First-principles data

With rev-vdW-DF2 on r2SCAN+rVV10 geometries, we obtain for one Cl2 molecule in a-SiO₂ (at the bottleneck of one simulation cell, within a ring of 9 Si and 9 O, centered 2.17 Å from the nearest atom of the unperturbed glass, shortest contact Cl···O 2.71 Å) (remark: not checked against measurements; a learned potential made the glass) an Ea for permeation (highest transition state on the easiest route through the glass vs. the free gas) of 1.37 eV and a migration energy Em (deepest site to the peak of the lowest-barrier path across the glass) of 1.97 eV.